{"formula": "AlF3 in the amorphous phase", "case": "reaction Al* + F* + SiBr4(g) → AlBr* + SiFBr3(g) at a top Al atom (originally bonded to 5 F), periodic surface cell, 1.39 nm² in area", "xc": "HSE06-D3(BJ)//r2SCAN+rVV10", "remark": "not checked against measurements; one site of one small amorphous model", "reaction energy of the ligand's uptake [eV]": -0.17}
{"formula": "amorphous HfO2 surface with an F coverage of 6.7 nm⁻²", "case": "reaction Hf* + F* + Ga(NMe2)3(g) → Hf(NMe2)* + GaF(NMe2)2(g) at a top Hf atom (originally bonded to 5 F and 1 O), periodic surface cell, 1.19 nm² in area", "xc": "HSE06-D3(BJ)//r2SCAN+rVV10", "remark": "not checked against measurements; one patch of a glass that a learned potential made; the surface is metastable, as it has a lower form", "reaction energy of the ligand's uptake [eV]": -0.03}
{"formula": "α-cristobalite SiO2(101) with 4.9 F per nm²", "case": "reaction Si* + F* + Al(CH3)3(g) → Si(CH3)* + AlF(CH3)2(g) at a top Si atom (originally bonded to 3 O and 1 F), 1.63 nm² cell", "xc": "r2SCAN+rVV10", "remark": "not checked against measurements", "reaction energy of the ligand's uptake [eV]": -0.74}
{"formula": "HfF4(100) with one added HfF4 unit", "case": "reaction HfCl* + F* + SiCl4(g) → HfCl2* + SiFCl3(g) at the added Hf atom (originally bonded to 6 F), 1.52 nm² cell", "xc": "rev-vdW-DF2//r2SCAN+rVV10", "remark": "not checked against measurements", "reaction energy of the ligand's uptake [eV]": -0.10}
{"formula": "fluorinated α-Al2O3 (0001) surface with an F coverage of 10.2 nm⁻²", "case": "reaction AlBr* + F* + HBr(g) → AlBr2* + HF(g) at a top Al atom (originally bonded to 3 F and 3 O), on a reconstructed surface, cell area 1.37 nm²", "xc": "r2SCAN+rVV10", "remark": "not checked against measurements; the starting site has a lower form; the surface has many rebuilt forms, and lower ones may exist", "reaction energy of the ligand's uptake [eV]": 0.35}
{"formula": "HfF4 in the amorphous phase", "case": "reaction HfI3* + F* + HI(g) → HfI4* + HF(g) at a top Hf atom (originally bonded to 6 F), periodic surface cell, 1.39 nm² in area", "xc": "ωB97M-V//r2SCAN+rVV10", "remark": "not checked against measurements; a state may be metastable; one site of one small amorphous model", "reaction energy of the ligand's uptake [eV]": 1.10}
{"formula": "bare β-Ga2O3(010)", "case": "reaction GaCl3(NH3)* + NH3(g) → GaCl3(NH3)2* at a top Ga atom (originally bonded to 3 O), 1.37 nm² cell", "xc": "ωB97M-V//r2SCAN+rVV10", "remark": "not checked against measurements; a state may be metastable; the surface is metastable, as it has a lower form", "reaction energy of the ligand's uptake [eV]": -0.99}
{"formula": "MnCl2(10-14)", "case": "reaction Mn(acac)* + Cl* + Hacac(g) → Mn(acac)2* + HCl(g) at a top Mn atom (originally bonded to 5 Cl), periodic surface cell, 1.58 nm² in area", "xc": "HSE06-D3(BJ)//r2SCAN+rVV10", "remark": "not checked against measurements", "reaction energy of the ligand's uptake [eV]": 0.19}
{"formula": "fluorinated monoclinic HfO2(-111), with 18.3 F per nm²", "case": "reaction HfBr2* + F* + HBr(g) → HfBr3* + HF(g) at a top Hf atom (originally bonded to already come out onto the surface, 6.3 Å from its site, and has 6 F), in a rebuilt form of the surface, 1.31 nm² cell", "xc": "r2SCAN+rVV10", "remark": "not checked against measurements; the surface has many rebuilt forms, and lower ones may exist; the surface is metastable, as it has a lower form", "reaction energy of the ligand's uptake [eV]": 0.28}
{"formula": "β-ZrF4(100) with one added ZrF4 unit", "case": "reaction Zr* + F* + Hhfac(g) → Zr(hfac)* + HF(g) at the added Zr atom (originally bonded to 6 F), periodic surface cell, 1.54 nm² in area", "xc": "rev-vdW-DF2//r2SCAN+rVV10", "remark": "not checked against measurements", "reaction energy of the ligand's uptake [eV]": -0.37}
{"formula": "SnF4(001)", "case": "reaction Sn* + TMEDA(g) → Sn(TMEDA)* (TMEDA = tetramethylethylenediamine) at a top Sn atom (originally bonded to 6 F), 1.65 nm² cell", "xc": "r2SCAN+rVV10", "remark": "not checked against measurements", "reaction energy of the ligand's uptake [eV]": -2.01}
{"formula": "MgCl2(10-14)", "case": "reaction Mg* + N2H4(g) → Mg(N2H4)* at a top Mg atom (originally bonded to 5 Cl), periodic surface cell, 1.56 nm² in area", "xc": "rev-vdW-DF2//r2SCAN+rVV10", "remark": "not checked against measurements", "reaction energy of the ligand's uptake [eV]": -1.08}
{"formula": "fluorinated ZnO(10-10) in the wurtzite structure, 11.9×10¹⁴ F/cm²", "case": "reaction Zn(THF)* + THF(g) → Zn(THF)2* at a top Zn atom (originally bonded to 4 F and 1 O), periodic surface cell, 1.34 nm² in area", "xc": "HSE06-D3(BJ)//r2SCAN+rVV10", "remark": "not checked against measurements; the surface is metastable, as it has a lower form", "reaction energy of the ligand's uptake [eV]": -1.00}
{"formula": "amorphous HfOF2", "case": "reaction Hf* + F* + SiBr4(g) → HfBr* + SiFBr3(g) at a top Hf atom (originally bonded to 6 F), 1.39 nm² cell", "xc": "RPBE//r2SCAN+rVV10", "remark": "not checked against measurements; one site of one small amorphous model", "reaction energy of the ligand's uptake [eV]": -0.13}
{"formula": "SrF2(111)", "case": "reaction Sr* + F* + H2(g) → SrH* + HF(g) at a top Sr atom (originally bonded to 7 F), 1.29 nm² cell", "xc": "ωB97M-V//r2SCAN+rVV10", "remark": "not checked against measurements", "reaction energy of the ligand's uptake [eV]": 2.39}
{"formula": "fluorinated anatase TiO2(101) surface bearing 10.3 F per nm²", "case": "reaction Ti* + F* + Hacac(g) → Ti(acac)* + HF(g) at a top Ti atom (originally bonded to 4 O and 2 F), periodic surface cell, 1.16 nm² in area", "xc": "rev-vdW-DF2//r2SCAN+rVV10", "remark": "not checked against measurements", "reaction energy of the ligand's uptake [eV]": -0.10}
{"formula": "LaCl3(10-10)", "case": "reaction La* + pyridine(g) → La(py)* (py = pyridine) at a top La atom (originally bonded to 8 Cl), periodic surface cell, 1.96 nm² in area", "xc": "RPBE//r2SCAN+rVV10", "remark": "not checked against measurements", "reaction energy of the ligand's uptake [eV]": -0.47}
{"formula": "LaF3(0001)", "case": "reaction LaCl* + F* + HCl(g) → LaCl2* + HF(g) at a top La atom (originally bonded to 9 F), periodic surface cell, 1.33 nm² in area", "xc": "rev-vdW-DF2//r2SCAN+rVV10", "remark": "not checked against measurements", "reaction energy of the ligand's uptake [eV]": -0.08}
{"formula": "AlOF in the amorphous phase", "case": "reaction Al* + F* + H(Me2amd)(g) → Al(Me2amd)* + HF(g) (Me2amd = N,N'-dimethylacetamidinate) at a top Al atom (originally bonded to 4 F and 2 O), on a reconstructed surface, cell area 1.39 nm²", "xc": "ωB97M-V//r2SCAN+rVV10", "remark": "not checked against measurements; one site of one small amorphous model", "reaction energy of the ligand's uptake [eV]": -0.51}
{"formula": "ZnF2(110)", "case": "reaction Zn* + F* + Hhfac(g) → Zn(hfac)* + HF(g) at a top Zn atom (originally bonded to 5 F), periodic surface cell, 1.65 nm² in area", "xc": "rev-vdW-DF2//r2SCAN+rVV10", "remark": "not checked against measurements", "reaction energy of the ligand's uptake [eV]": -0.26}
{"formula": "CuCl2(001)", "case": "reaction Cu* + Cl* + Hacac(g) → Cu(acac)* + HCl(g) at a top Cu atom (originally bonded to 4 Cl), 1.67 nm² cell", "xc": "rev-vdW-DF2//r2SCAN+rVV10", "remark": "not checked against measurements; a lower magnetic state may exist; its electronic state is in doubt", "reaction energy of the ligand's uptake [eV]": 1.08}
{"formula": "F-covered bixbyite In2O3(111) with 3.4 F atoms per nm²", "case": "reaction In* + F* + HCl(g) → InCl* + HF(g) at a top In atom (originally bonded to 3 O and 3 F), periodic surface cell, 1.78 nm² in area", "xc": "rev-vdW-DF2//r2SCAN+rVV10", "remark": "not checked against measurements", "reaction energy of the ligand's uptake [eV]": -0.37}
{"formula": "fivefold-coordinated site on ScF3(100)", "case": "reaction ScCl* + F* + SiCl4(g) → ScCl2* + SiFCl3(g) at a top Sc atom (originally bonded to 5 F), periodic surface cell, 1.62 nm² in area", "xc": "RPBE//r2SCAN+rVV10", "remark": "not checked against measurements; a state may be metastable", "reaction energy of the ligand's uptake [eV]": 0.32}
{"formula": "fluorinated (-111)-oriented slab of monoclinic ZrO2 with 18.0 × 10¹⁴ fluorine atoms per cm²", "case": "reaction Zr* + F* + SiCl4(g) → ZrCl* + SiFCl3(g) at a top Zr atom (originally bonded to already come out onto the surface, 6.4 Å from its site, and has 6 F), on a reconstructed surface, cell area 1.33 nm²", "xc": "HSE06-D3(BJ)//r2SCAN+rVV10", "remark": "not checked against measurements; the surface has many rebuilt forms, and lower ones may exist; the surface is metastable, as it has a lower form", "reaction energy of the ligand's uptake [eV]": -0.29}